DFT results

Within GGA-PBEsol, PbAl2HfO6 (R32, No. 155) is found to have an electron effective mass of 0.93 electron masses.